According to r2SCAN+rVV10 with HSE06 band edges, a Ba monovacancy in hexagonal antiperovskite Ba3SbN in P6_3/mmc, no. 194 has a unpaired electrons (charge +2) of 2.

According to r2SCAN+rVV10 shifted to the HSE06 gap, C14H10N2O4PtS4 in P-1, no. 2 has a calculated onset above band gap of 0.07 eV and a direct absorption at 589 nm of 5.6 per μm.

According to HSE06+SOC, hole carriers in Bi10O12(SeO4)3 in C2, no. 5 (remark: The holes are so heavy that they may hop rather than move in bands, which the calculation assumes) has a highest power factor over relaxation time (300 K) of 7.1 ×10¹⁰ W/(m K² s), a highest power factor over relaxation time (600 K) of 8.9 ×10¹⁰ W/(m K² s) and a highest power factor over relaxation time (900 K) of 10 ×10¹⁰ W/(m K² s).

At the r2SCAN meta-GGA level, Y5Ga2 in C2/c, no. 15 shows a Curie temperature of 206 K, a mean field temperature of 319 K and a Curie Weiss temperature of 313 K.

At the r2SCAN+SOC level, CsMnAcBr6 in P-31c shows an orbital moments (spins along c, Mn) of 0.012 μB and an orbital moments (spins along [1 −1 0], Mn) of 0.012 μB.

At the r2SCAN meta-GGA level, Sr2YGaCr2O7 in Ima2, no. 46 shows a Neel temperature of 367 K, a mean field temperature of 1060 K and a Curie Weiss temperature of -1180 K.

At the r2SCAN meta-GGA level, Sr2RhIrZn6 in R-3m, no. 166 shows a field gradient's asymmetry (Sr) of 0.00.

At the r2SCAN+rVV10 level, C2/c GdNbO4(110) on Cmcm CaPtO3(001) shows a work of separation of 2.47 J/m², a shortest distance across of 1.96 Å and an interface dipole of -1.80 eV.

At the r2SCAN+rVV10 shifted to the HSE06 gap level, Y2SiI2 in R-3m shows a direct absorption at 589 nm of 31 per μm.

At the r2SCAN+rVV10 level, NaHgCl3 in Pnma, no. 62 shows a quadrupole coupling size (Hg) of 389 MHz and a highest NQR line (Hg) of 194 MHz.

At the r2SCAN+rVV10 with dielectric-dependent hybrid r2SCAN band edges level, I-42d ZnSnP2(101) grown on I-42d CuInS2(101), fit 2 (remark: this method missed its lab check) shows a valence offset (film less substrate) of 0.36 eV.

According to HSE06+SOC, hole carriers in NiGeS3 in C2/m, no. 12 has a Seebeck coefficient at 600 K (doping 1e+18 per cm³) of 671 μV/K, a Seebeck coefficient at 600 K (doping 1e+19 per cm³) of 473 μV/K and a Seebeck coefficient at 600 K (doping 1e+20 per cm³) of 277 μV/K.